polar o-Hf0.5Zr0.5O2 with 6.25% of the cations replaced by Sr and 3.12% of the O sites left vacant as compensation, (001) film at -2% biaxial strain, one quasi-random Hf15Zr15Sr2O62 cell by r2SCAN meta-GGA (remark: not checked against measurements) -> mean static permittivity (at fixed strain) 22.4, static permittivity normal to the film (at fixed strain) 25.5, mean optical permittivity 4.77, static permittivity along the long axis a (at fixed strain) 19.8, static permittivity along b (at fixed strain) 21.8, static permittivity along the polar axis c (at fixed strain) 25.5
(110)-stacked superlattice of SrO and BaO, both in the sodium chloride structure, 2 and 1 cation planes in turn, stress-free, space group Immm, pseudocubic axes a ≤ b, single domain at 0 K and fixed strain by DFT (PBEsol) (remark: not checked against measurements) -> mean static permittivity 36.6, static permittivity normal to the layers 29.7, static permittivity along a 37.1, static permittivity along b 37.1, static permittivity along c 35.6
polar o-ZrO2 with 12.5% of the cations replaced by Er and 3.12% of the O sites left vacant as compensation, stress-free, one quasi-random Zr28Er4O62 cell by r2SCAN meta-GGA (remark: a more distorted form of the stress-free polar phase is lower) -> mean static permittivity (at fixed strain) 25.7, static permittivity along the long axis a (at fixed strain) 21.0, static permittivity along b (at fixed strain) 25.9, static permittivity along the polar axis c (at fixed strain) 30.0
HfO2 (polar orthorhombic, No. 29) doped with Gd on 6.25% of cation sites and F on 3.12% of anion sites, stress-free, one quasi-random Hf30Gd2O62F2 cell by r2SCAN meta-GGA -> mean static permittivity (at fixed strain) 21.5, static permittivity along the long axis a (at fixed strain) 18.9, static permittivity along b (at fixed strain) 23.3, static permittivity along the polar axis c (at fixed strain) 22.4
SrTiO3 (perovskite, 4 f.u. cell, 1 La in place of Sr, 1 Al in place of Ti), lowest arrangement found, (110) film at 0% biaxial strain, space group P1, pseudocubic axes a ≤ b, single domain at 0 K and fixed strain by r2SCAN+rVV10 with PBEsol's Born charges and ε∞ (remark: this method missed its lab check; a very soft mode makes the permittivity uncertain normal to the film; for one orientation of the dopants; the cell is polar, so this may be a frozen ferroelectric's response; its symmetry isn't settled; omits the quantum motion that keeps real SrTiO3 non-polar) -> mean static permittivity 137, static permittivity normal to the film 185, static permittivity along a 99.1, static permittivity along b 259, static permittivity along c 54.0
monoclinic (P21/c) Hf0.5Zr0.5O2, clamped to the polar phase's (111) plane at +2% biaxial strain, in its own lowest orientation, one quasi-random Hf16Zr16O64 cell by DFT (PBEsol) (remark: not checked against measurements) -> mean static permittivity (at fixed strain) 20.7, static permittivity normal to the film (at fixed strain, with its long axis at about 55° to the film's normal, its twofold axis at about 55° to the film's normal and the normal within its obtuse angle) 21.3, mean optical permittivity 5.30, lowest principal static permittivity (at fixed strain) 17.1, middle principal static permittivity (at fixed strain) 22.0, highest principal static permittivity (at fixed strain) 23.0
tetragonal (P42/nmc) Hf0.5Zr0.5O2 with Nb on 12.5% of the cation sites and N on 6.25% of the anion sites, stress-free, one quasi-random Hf14Zr14Nb4O60N4 cell by DFT (PBEsol) (remark: the same calculation in r2SCAN+rVV10 missed its lab check; the tetragonal cell is distorted, and is tetragonal only on average) -> mean static permittivity (at fixed strain) 37.1, lowest principal static permittivity (at fixed strain) 20.4, middle principal static permittivity (at fixed strain) 43.4, highest principal static permittivity (at fixed strain) 47.5
polar orthorhombic (space group No. 29) HfO2 co-substituted with La (6.25% of cation sites) and Sc (6.25% of cation sites) plus compensating O-site vacancies (3.12% of O sites), stress-free, one quasi-random Hf28La2Sc2O62 cell by r2SCAN meta-GGA -> mean static permittivity (at fixed strain) 22.7, static permittivity along the long axis a (at fixed strain) 20.5, static permittivity along b (at fixed strain) 23.0, static permittivity along the polar axis c (at fixed strain) 24.5